Hf6InSb2 (#189); r2SCAN; magnitude of C_Q(Sb) 52.2 MHz; highest zero-field quadrupole resonance frequency of the Sb nuclei 15.7 MHz
La3Ni6Zn2 (#229); r2SCAN; magnitude of C_Q(Ni) 17.4 MHz; highest zero-field quadrupole resonance frequency of the Ni nuclei 9.52 MHz; electric field gradient V_zz at Zn 9.42 ×10²¹ V/m²; η_Q(Zn) 0.00; magnitude of C_Q(Zn) 27.8 MHz; highest zero-field quadrupole resonance frequency of the Zn nuclei 8.34 MHz
Mo(O2)F5 (Immm); r2SCAN+rVV10; magnitude of C_Q(O) 8.82 MHz; highest zero-field quadrupole resonance frequency of the O nuclei 2.64 MHz
CsRbAu2Se2 (Amm2); r2SCAN+rVV10; magnitude of C_Q(Rb) 16.3 MHz; highest zero-field quadrupole resonance frequency of the Rb nuclei 8.57 MHz
gillardite (Cu3Ni(OH)6Cl2); r2SCAN+U; magnitude of C_Q(Cl) 4.40 MHz; highest zero-field quadrupole resonance frequency of the Cl nuclei 2.20 MHz
ScHBrCl (#186); r2SCAN+rVV10; magnitude of C_Q(H) 0.039 MHz; highest zero-field quadrupole resonance frequency of the H nuclei 0.029 MHz; electric field gradient V_zz at Br 7.09 ×10²¹ V/m²; η_Q(Br) 0.00; magnitude of C_Q(Br) 52.9 MHz; highest zero-field quadrupole resonance frequency of the Br nuclei 26.5 MHz
ZrVPd6 (#123); r2SCAN; magnitude of C_Q(V) 0.326 MHz; highest zero-field quadrupole resonance frequency of the V nuclei 0.070 MHz
KNaPbCl6 (P-31c); r2SCAN+rVV10; magnitude of C_Q(Na) 0.567 MHz; highest zero-field quadrupole resonance frequency of the Na nuclei 0.283 MHz; electric field gradient V_zz at Pb -0.50 ×10²¹ V/m²; η_Q(Pb) 0.00; electric field gradient V_zz at Cl 18.9 ×10²¹ V/m²; η_Q(Cl) 0.14
ZnNiOS (#186); r2SCAN; magnitude of C_Q(Ni) 1.21 MHz; highest zero-field quadrupole resonance frequency of the Ni nuclei 0.661 MHz; electric field gradient V_zz at O -0.63 ×10²¹ V/m²; η_Q(O) 0.77; magnitude of C_Q(O) 0.390 MHz; highest zero-field quadrupole resonance frequency of the O nuclei 0.107 MHz
Sr2CaPt4Ga3 (#115); r2SCAN; magnitude of C_Q(Ca) 2.54 MHz; highest zero-field quadrupole resonance frequency of the Ca nuclei 0.544 MHz
gallium tantalate (GaTaO4) (#30); r2SCAN; magnitude of C_Q(Ta) 2113 MHz; highest zero-field quadrupole resonance frequency of the Ta nuclei 445 MHz
Na3Ca2TaO6 (#12); r2SCAN; magnitude of C_Q(Ta) 425 MHz; highest zero-field quadrupole resonance frequency of the Ta nuclei 81.4 MHz
Sc2Co2Ni15 (#166); r2SCAN; magnitude of C_Q(Co) 6.38 MHz; highest zero-field quadrupole resonance frequency of the Co nuclei 1.37 MHz
K2MnCl2F2 (#139); r2SCAN+U; magnitude of C_Q(Mn) 1.49 MHz; highest zero-field quadrupole resonance frequency of the Mn nuclei 0.448 MHz; electric field gradient V_zz at Cl 5.13 ×10²¹ V/m²; η_Q(Cl) 0.00; magnitude of C_Q(Cl) 10.1 MHz; highest zero-field quadrupole resonance frequency of the Cl nuclei 5.07 MHz
Ce2NiN2 (#139); r2SCAN; magnitude of C_Q(N) 0.507 MHz; highest zero-field quadrupole resonance frequency of the N nuclei 0.380 MHz
HfZrTiNb (P4mm); r2SCAN; magnitude of C_Q(Zr) 22.0 MHz; highest zero-field quadrupole resonance frequency of the Zr nuclei 6.59 MHz; electric field gradient V_zz at Ti 2.87 ×10²¹ V/m²; η_Q(Ti) 0.00; magnitude of C_Q(Ti) 17.1 MHz; highest zero-field quadrupole resonance frequency of the Ti nuclei 3.67 MHz
Na4Li2SnO5 (I4mm); r2SCAN; magnitude of C_Q(Li) 0.060 MHz; highest zero-field quadrupole resonance frequency of the Li nuclei 0.030 MHz; electric field gradient V_zz at Sn 1.86 ×10²¹ V/m²; η_Q(Sn) 0.00
SrMn(PO4)2 (#147); r2SCAN+U; magnitude of C_Q(Mn) 9.47 MHz; highest zero-field quadrupole resonance frequency of the Mn nuclei 2.84 MHz; electric field gradient V_zz at P -2.57 ×10²¹ V/m²; η_Q(P) 0.00
RbGa(HPO3)2 (#186); r2SCAN; magnitude of C_Q(Ga) 6.04 MHz; highest zero-field quadrupole resonance frequency of the Ga nuclei 3.02 MHz
LiLa2ThS5 (Cmc21); r2SCAN; magnitude of C_Q(Th) 727 MHz; highest zero-field quadrupole resonance frequency of the Th nuclei 197 MHz
Sc3Ru2PdIn3 (#189); r2SCAN; magnitude of C_Q(Ru) 64.0 MHz; highest zero-field quadrupole resonance frequency of the Ru nuclei 19.2 MHz; electric field gradient V_zz at Pd 5.92 ×10²¹ V/m²; η_Q(Pd) 0.00; magnitude of C_Q(Pd) 94.5 MHz; highest zero-field quadrupole resonance frequency of the Pd nuclei 28.4 MHz
CsKHfSe3 (C2/c); r2SCAN+rVV10; magnitude of C_Q(K) 1.69 MHz; highest zero-field quadrupole resonance frequency of the K nuclei 0.940 MHz; electric field gradient V_zz at Hf -9.42 ×10²¹ V/m²; η_Q(Hf) 0.46; magnitude of C_Q(Hf) 767 MHz; highest zero-field quadrupole resonance frequency of the Hf nuclei 161 MHz
Cr2ZrTe4 (#12); r2SCAN+rVV10; magnitude of C_Q(Zr) 10.6 MHz; highest zero-field quadrupole resonance frequency of the Zr nuclei 3.16 MHz
CsNdZnTe3 (#63); r2SCAN+rVV10; magnitude of C_Q(Zn) 8.91 MHz; highest zero-field quadrupole resonance frequency of the Zn nuclei 2.57 MHz